Calculated properties

crystal & space group & case & theory & remark & energy of formation [eV] \\
\hline
Ca$_{5}$GePd$_{2}$ & No. 69 & neutral Ca-on-Pd antisite defect (site 2 of 2), 32-atom cell, chemical potentials of the pure elements & SCAN+rVV10 & doubtful: it includes the strain energy of another functional's geometry & 3.5 \\